DFT results

A (001) slab of KNaZnSe<sub>2</sub> (slab thickness of about 8 Å, indexed in the ordered cell, Se atoms nearest the surface replaced with O) was studied in r²SCAN, where its electron affinity equals 1.8 eV. Within HSE06+D3, a free-standing 2D crystal of SnZnS<sub>2</sub> in Cm (3 layers thick) (remark: doubtful) is found to have an electron affinity of 4.0 eV.